First-principles data

Task: estimate the HISS result for the (110) surface of Co4PdAl5 [P4/mmm] (6.0 Å film).
Answer: density of states within about 0.2 eV of the Fermi level 0.221 states/eV per atom, spin polarisation near the Fermi level 23.50 % and largest spin moment on one atom 1.786 μB

Q: What does r2SCAN give for the (110) surface of Heusler ZrNi2Ga [Fm-3m] (6.4 Å film) (remark: doubtful)?
A: The density of states within about 0.2 eV of the Fermi level is 0.504 states/eV per atom.

Task: estimate the PBEsol result for ScRhPtIn [I-4m2].
Answer: density of states within about 0.2 eV of the Fermi level 0.284 states/eV per atom, mean Fermi velocity 7.093 10⁵ m/s, shear modulus (Hill average) 69.30 GPa, Young's modulus (Hill average) 182.7 GPa, elastic constant C11 229.1 GPa and elastic constant C12 119.9 GPa

Q: What does HSE06 give for a (001)-cut slab of NiHfSc (around 8 Å in thickness, indices relative to the ordered structure's axes, outermost Sc exchanged for Ti)?
A: The density of states within about 0.2 eV of the Fermi level is 0.558 states/eV per atom, the spin polarisation near the Fermi level is 10.64 % and the largest spin moment on one atom is 0.971 μB.

Q: What does v2-sregTM give for TiW8 [I4/mmm]?
A: The density of states within about 0.2 eV of the Fermi level is 0.340 states/eV per atom.

Q: What does SCAN+rVV10 give for the AlAu₄ (101) surface [I4/m] (11.6 Å thick film)?
A: The density of states within about 0.2 eV of the Fermi level is 0.295 states/eV per atom.

Q: What does PBEsol give for Ga₃NiIr₂Ti₃ [P6̄2m]?
A: The density of states within about 0.2 eV of the Fermi level is 0.384 states/eV per atom, the shear modulus (Hill average) is 93.11 GPa, the Young's modulus (Hill average) is 240.1 GPa, the elastic constant C11 is 324.9 GPa, the elastic constant C12 is 143.3 GPa and the elastic constant C13 is 128.0 GPa.

Task: estimate the HISS result for the (10-10) surface of VIrGa [P-62m] (12.4 Å film) (remark: doubtful: the cells may be in different spin or electronic states, so their differences needn't come from the stated change).
Answer: density of states within about 0.2 eV of the Fermi level 0.408 states/eV per atom

Q: What does LDA give for the Sr₆N₂OF₃ (010) surface [C2/m] (11.1 Å thick film) (remark: doubtful: the average over energy may be far from the value at the Fermi level itself, and can even change the other way)?
A: The density of states within about 0.2 eV of the Fermi level is 0.188 states/eV per atom.

Q: What does WC give for a (001)-cut slab of Co₃Fe₄ (≈10-Å-thick layer, film plane {100} in the underlying cubic frame, outermost Fe exchanged for Ru)?
A: The density of states within about 0.2 eV of the Fermi level is 1.427 states/eV per atom, the spin polarisation near the Fermi level is -18.82 % and the largest spin moment on one atom is 2.741 μB.

Task: estimate the MS-PBEl result for AgTa₈ [I4/mmm].
Answer: density of states within about 0.2 eV of the Fermi level 0.864 states/eV per atom

Task: estimate the vdW-DF3-opt1 result for Pd₂RhV₂ [I4/mmm].
Answer: density of states within about 0.2 eV of the Fermi level 0.762 states/eV per atom

When Ni3Mn (Pm-3m) is measured, the ordered moment is 3.2 μB (for Mn, ordered alloy).
Task: estimate the PBEsol result for L12 Ni₃Mn.
Answer: density of states within about 0.2 eV of the Fermi level 1.125 states/eV per atom, mean Fermi velocity 2.224 10⁵ m/s, spin polarisation near the Fermi level 13.79 % and largest spin moment on one atom 3.049 μB

Task: estimate the v2-sregTM result for the (11-20) surface of Ba2MgSn6 [P-3m1] (6.9 Å film).
Answer: density of states within about 0.2 eV of the Fermi level 0.531 states/eV per atom

Task: estimate the r2SCAN+SOC result for the Tl₃Sr (111) surface [Pm3̄m] (16.9 Å thick film) (remark: doubtful: the cells may differ in a second way, such as a distortion that only some of them made, so their differences needn't come from the stated change).
Answer: density of states within about 0.2 eV of the Fermi level 0.548 states/eV per atom

Task: estimate the optPBE-vdW result for the (001) surface of VCoSi [Pnma] (10.1 Å film).
Answer: density of states within about 0.2 eV of the Fermi level 1.086 states/eV per atom

Q: What does r2SCAN give for a nanosheet of Pt₂SnTaSe₈ [Pm] (1L)?
A: The density of states within about 0.2 eV of the Fermi level is 0.292 states/eV per atom.

Q: What does HSE06 give for the Ga₅CrTi₆ (001) surface [Immm] (18.0 Å thick film)?
A: The density of states within about 0.2 eV of the Fermi level is 0.658 states/eV per atom.

Task: estimate the r2SCAN+SOC result for the ZrSc₂N₂ (112̄0) surface [R3̄m] (11.2 Å thick film).
Answer: density of states within about 0.2 eV of the Fermi level 0.585 states/eV per atom

Q: What does r2SCAN give for the Sc₃GeS₂ (112̄0) surface [P3̄m1] (3.7 Å thick film)?
A: The density of states within about 0.2 eV of the Fermi level is 0.516 states/eV per atom.

Q: What does PBEsol give for CuCoRhIr [P3m1]?
A: The density of states within about 0.2 eV of the Fermi level is 0.991 states/eV per atom, the mean Fermi velocity is 3.385 10⁵ m/s, the spin polarisation near the Fermi level is 16.25 %, the shear modulus (Hill average) is 110.2 GPa, the Young's modulus (Hill average) is 288.9 GPa and the elastic constant C11 is 463.3 GPa.

Task: estimate the HISS+SOC result for the AlGa₂Ni₂ (112̄0) surface [P3̄m1] (4.0 Å thick film).
Answer: density of states within about 0.2 eV of the Fermi level 0.446 states/eV per atom

Task: estimate the LDA result for the PtCaGeSi₂ (100) surface [I4mm] (10.7 Å thick film).
Answer: density of states within about 0.2 eV of the Fermi level 0.355 states/eV per atom

Task: estimate the r2SCAN+SOC result for the (110) surface of YZr2Ga [Cmcm] (4.2 Å film) (remark: doubtful).
Answer: density of states within about 0.2 eV of the Fermi level 1.319 states/eV per atom